Calculated properties

At the r2SCAN+rVV10 shifted to the HSE06 gap level, C14H10CdN12S2 (P21/c) shows a refractive index in the long-wavelength limit of 1.85, a high-frequency dielectric constant of 3.43, a real refractive index (589 nm) of 1.91, a long-wavelength refractive-index anisotropy of 0.413, a refractive-index anisotropy at 589 nm of 0.451 and an Abbe number Vd of 21.
At the r2SCAN meta-GGA level, Ca₄Sn₂N (I4₁/amd) shows an atomic volume of 24.6 Å³ per atom.
According to r2SCAN+rVV10, C4H7CuNO5 (P21/c) has a band gap pressure coefficient of -12.7 meV/GPa, a calculated ∂Eg/∂(ln V) of 0.31 eV, a calculated rate of change of the minimum vertical gap with the natural logarithm of volume of 0.09 eV, a d ln μ/d ln V of the magnetic moment μ of 0.02 and a bulk modulus −V(∂P/∂V) of 24.1 GPa.
At the r2SCAN meta-GGA level, FrGaH₃ (C2/m) shows an electric field gradient Vzz at Fr of 14.5 ×10²¹ V/m², a quadrupole asymmetry parameter for francium of 0.11, an electric field gradient Vzz at Ga of -4.64 ×10²¹ V/m², a quadrupole asymmetry parameter for gallium of 0.50, a magnitude of the Ga quadrupole coupling constant of 19.2 MHz and a highest NQR transition frequency for Ga of 9.99 MHz.
According to r2SCAN+rVV10, Hg2TlBr (Cmcm) has a normalized first moment of the occupied Br 4p projected density of states about EF of -3.22 eV.
At the r2SCAN meta-GGA level, Nb₅GaSn₂ (I4/mcm) shows a per-atom electron population of the occupied Nb(4d) states of 4.3, a normalized first moment of the occupied Nb 4d projected density of states about EF of -2.04 eV, a per-atom electron population of the occupied Ga(4s) states of 1.0, a normalized first moment of the occupied Ga 4s projected density of states about EF of -7.24 eV, a per-atom electron population of the occupied Ga(4p) states of 2.3 and a normalized first moment of the occupied Ga 4p projected density of states about EF of -3.14 eV.
According to r2SCAN+U, KV₄O₁₀ (Cmcm) has an elastic shear modulus of 32.2 GPa, an elastic modulus of 83.7 GPa, a Poisson ratio (ν) of 0.30, a theoretical density of 3.36 g cm⁻³, a bulk modulus −V(∂P/∂V) of 51.4 GPa and a universal elastic anisotropy (AU) of 2.9.
According to r2SCAN+rVV10, Sb-121 Mossbauer data on SbSe (P-3m1) has a site-averaged isomer shift δIS (rel. to InSb) of -5.72 mm/s.
According to r2SCAN+rVV10, Ba₂TeS (Pmmn) has a formation energy relative to the convex hull of 40 meV/atom, an E_coh per atom of 4.75 eV/atom, a theoretical density of 4.77 g cm⁻³ and a spin-orbit-corrected formation energy per atom of -2.239 eV/atom.
At the r2SCAN meta-GGA level, TiNbGe (I4/mmm) shows a real part ε1 of the complex permittivity for 633 nm light of -4.0 and an imaginary dielectric function ε2(633 nm) of 21.
At the r2SCAN meta-GGA level, Ba₂Mg₃In₄Ga (P-4m2) shows a ΔHf of -0.40 eV/atom.
According to r2SCAN+rVV10, CsSnS₃ (P-1) has an effective mass of electrons of 0.86 m_e.